Be15MoO16 in Cm; r²SCAN; density: 3.44 g/cm³; energy above competing phases: 199 meV/atom; cohesive energy: 6.07 eV/atom
orthorhombic CaTiO3 in Pnma, no spin; r²SCAN; density: 4.05 g/cm³; cohesive energy: 6.51 eV/atom; vs experiment: CaTiO3 (orthorhombic perovskite, Pnma): density = 4.03 g/cm³ (from X-ray cell)
Y24Al7RhO48 in P1; r²SCAN; density: 5.05 g/cm³; energy above competing phases: 43 meV/atom; cohesive energy: 6.96 eV/atom
AuCd5 in No. 189, spin-restricted; r²SCAN; density: 10.43 g/cm³; cohesive energy: 1.55 eV/atom; states at Fermi level: 0.198 per eV per atom